A neutral nitrogen-on-carbon antisite in CN2Ti2Zr (I4mm, #107) (30-atom supercell, elemental reference states) was studied in PBEsol, where its E_form equals -1.89 eV. Within LDA, a neutral oxygen interstitial defect in C4Hf5N (R-3m, #166) (30-atom supercell, elemental reference states) (remark: doubtful: it includes the strain energy of another functional's geometry) is found to have an E_form of -0.08 eV. A neutral C-on-Ge antisite in GeC7 (P-43m) (64-atom cell, Ge-rich) was studied in PBE, where its E_form equals -5.30 eV. Within PBEsol, a neutral tungsten-on-molybdenum antisite (site 1 of 2) in ordered W0.25Mo0.75Te2 (P-6m2, #187) (36-atom supercell, elemental reference states) (remark: doubtful: it includes the strain energy of another functional's geometry) is found to have an E_form of 0.63 eV. Within SCAN, a neutral Al-on-Ga antisite (site 2 of 2) in Ga2AlAs3 (P3m1) (24-atom cell, from the pure elements) (remark: doubtful: it includes the strain energy of another functional's geometry) is found to have an E_form of -0.45 eV. A neutral silicon-site vacancy in ordered Sn0.5Si0.5O2 (P-42_1m, #113) (24-atom supercell, elemental reference states) was studied in r2SCAN, where its E_form equals 14.58 eV. A neutral oxygen-site vacancy (next to 1 Ge and 2 Sn) in GeO8SiSn2 (P2/m, #10) (48-atom supercell, elemental reference states) was studied in MACE-MPA-0 (machine-learned potential), where its E_form equals 3.93 eV. A neutral oxygen-site vacancy (next to 3 Mg and 1 Ti) in inverse spinel Mg2O4Ti (Imma, #74) (28-atom supercell, elemental reference states) was studied in SevenNet-l3i5 (machine-learned potential), where its E_form equals 6.01 eV. A neutral phosphorus-on-arsenic antisite in AsGa3P2 (P-4m2, #115) (24-atom supercell, elemental reference states) was studied in PBEsol, where its E_form equals -0.20 eV. Within LDA, a neutral Ta vacancy (site 2 of 2) in Ta3NbSe8 (P-6m2) (36-atom cell, from the pure elements) (remark: doubtful: it includes the strain energy of another functional's geometry) is found to have an E_form of 4.19 eV. Within PBE, a neutral aluminum-on-cobalt antisite in AlCo (P2_13, #198) (Al-rich case, periodic cell with 32 atoms) is found to have an E_form of -0.50 eV. Within PBEsol, a neutral Au vacancy in Au2Bi (Fd-3m) (24-atom cell, Bi-rich) (remark: doubtful) is found to have an E_form of 0.74 eV. A neutral carbon-site vacancy (next to 2 Mo, 3 Ta and 1 W) in C4MoTa2W (Amm2, #38) (24-atom supercell, elemental reference states) was studied in MACE-MPA-0 (machine-learned potential), where its E_form equals 1.36 eV. A neutral nitrogen-site vacancy (next to 3 Al and 1 In) in ordered In0.5Al0.5N (R3m, #160) (28-atom supercell, elemental reference states) was studied in PET-OMat-S (machine-learned potential), where its E_form equals 2.92 eV. Within r2SCAN+D3(BJ), a neutral carbon interstitial defect in beta-MoTe2 (24-atom supercell, elemental reference states) is found to have an E_form of 2.30 eV. The neutral arsenic self-interstitial in As2Ni2Sr (I4/mmm, #139) (25-atom supercell, +1.2% in-plane biaxial strain, (001)-oriented in the ordered crystal's frame, pure-element reservoirs) was studied in PBE, where its E_form equals 2.43 eV. Within PBE, a neutral germanium-site vacancy in ordered Sn0.5Ge0.25Si0.25 (R3m, #160) (28-atom supercell, elemental reference states) is found to have an E_form of -0.07 eV. A neutral germanium-on-silicon antisite (next to 3 C and 1 Ge) in C5GeSi5Sn (Cm, #8) (36-atom supercell, elemental reference states) was studied in r2SCAN (remark: doubtful: it includes the strain energy of another functional's geometry), where its E_form equals 0.79 eV. A neutral Ge vacancy in alpha-quartz GeO2 (P3221) (27-atom cell, O-rich) was studied in PW91 (remark: doubtful: it includes the strain energy of another functional's geometry), where its E_form equals 6.46 eV. A neutral titanium-site vacancy in Si2TaTi (P-6m2, #187) (36-atom supercell, elemental reference states) was studied in r2SCAN+D3(BJ) (remark: doubtful: it includes the strain energy of another functional's geometry), where its E_form equals 3.28 eV. Within PET-MAD-S 1.6+D3(BJ) (machine-learned potential), a neutral aluminum-on-arsenic antisite (next to 2 Al and 2 Ga) in Al2As3Ga2P (P-4m2, #115) (32-atom supercell, +0.5% in-plane biaxial strain, (001)-oriented in the ordered crystal's frame, pure-element reservoirs) is found to have an E_form of 3.61 eV. A neutral tin-on-tellurium antisite (site 1 of 3) in PtS2SnTe2 (Cm, #8) (24-atom supercell, elemental reference states) was studied in PBE (remark: doubtful: it includes the strain energy of another functional's geometry), where its E_form equals 0.21 eV. Within optB88-vdW, a neutral Zn vacancy (site 2 of 4) in CdZn2S3 (P3m1) (36-atom cell, from the pure elements) (remark: doubtful: it includes the strain energy of another functional's geometry) is found to have an E_form of 4.35 eV. A neutral cobalt-site vacancy in L21 Co2FeSi (32-atom supercell, elemental reference states) was studied in PBE, where its E_form equals 0.71 eV. A neutral H interstitial in zinc-blende InSb (F-43m) (32-atom cell, Sb-rich) was studied in PBE+D3 (remark: doubtful: it includes the strain energy of another functional's geometry), where its E_form equals 0.95 eV. Within PET-MAD-S 1.6 (machine-learned potential), a neutral arsenic-site vacancy (site 6 of 6) in AlAs6In7Sb2 (Pm, #6) (32-atom supercell, elemental reference states) is found to have an E_form of 2.65 eV. A neutral tin-site vacancy in Ge3Si2Sn (P3m1, #156) (24-atom supercell, elemental reference states) was studied in SevenNet-0 (machine-learned potential), where its E_form equals 0.87 eV. A neutral oxygen-site vacancy (site 3 of 3) in ordered Ge0.75Si0.25O2 (Immm, #71) (36-atom supercell, elemental reference states) was studied in PBE, where its E_form equals 4.28 eV. Within PBE, a neutral magnesium-site vacancy in Mg2O3Zn (Immm, #71) (30-atom supercell, elemental reference states) is found to have an E_form of 7.15 eV. A neutral lithium-site vacancy in AsFeLi (P4/nmm, #129) (24-atom supercell, elemental reference states) was studied in PET-OMat-S (machine-learned potential), where its E_form equals 1.19 eV. A neutral hydrogen interstitial defect in Al2GaO6Sc (R3, #146) (40-atom supercell, elemental reference states) was studied in PBEsol, where its E_form equals 2.92 eV. A neutral indium-on-gallium antisite (site 1 of 2) in AlGa2In2P5 (Cm, #8) (30-atom supercell, elemental reference states) was studied in PBEsol, where its E_form equals 0.32 eV.